Computed values

According to DFT-r2SCAN, Be on Al's site in alpha-Al2O3 [R-3c] (charge -1, C3 symmetry, atom: the defect's Be, with 3 O as neighbours) has a highest local vibrational mode (LVM) frequency with only this atom allowed to move of 703 cm⁻¹, a middle principal Einstein frequency of the atom with the rest of the lattice held fixed of 702 cm⁻¹ and an Einstein-oscillator wavenumber ν̃_E for one atom vibrating along its axis of smallest force constant in an otherwise rigid lattice of 377 cm⁻¹.